Simulation summary

MgAl2SeSTe2 (P1) was studied in MACE-MPA-0 (machine-learned potential), where its volume per atom equals 29.0 A^3/atom.
Within r2SCAN, Na2MnSnS4 (I-4) (+1% isotropic strain within the (001) plane) is found to have a calculated E_gap of 2.03 eV. Experiment gives unstrained NaSn0.5Mn0.5S2 (alloy, trigonal, R-3m) a band gap of 0.7 eV.
Within LDA, LaTi2Ir3 (P4/mmm) (remark: doubtful) is found to have a DOS within ~0.2 eV of EF of 0.410 states/eV per atom.
Within r2SCAN+D3(BJ), V10InGa (C2/m) is found to have a volume per atom of 13.7 A^3/atom.